DFT results

DFT-HSE06 predicts that the Hᵢ defect in glassy Hf₁₆.₆₇Si₁₆.₆₇O₆₆.₆₇ (site average at E_F = E_v, μ from the H₂ molecule) (remark: this method failed its lab check; a learned potential made the glass; the carrier often lies away from the defect) has an E_f (q = 0) of 1.63 eV.